DFT results

According to HSE06 hybrid DFT, a pair made of a substitutional P impurity at the S site and a substitutional F impurity at the S site in molybdenite (moly disulfide) in P6₃/mmc (remark: F_S–P_S(-2) has its parts in two layers; at or just beyond a band edge in HSE06) has a (-/2-) charge transition level above the VBM of 1.44 eV and a (-/2-) charge transition level below the CBM of 0.00 eV.
According to HSE06 hybrid DFT, a substitutional Al impurity at the Zn site in Zn₃TeSe₂ in Cc (4a (0, 0.08, 0)) has a (+/0) charge transition level above the VBM of 2.25 eV and a (+/0) charge transition level below the CBM of 0.02 eV.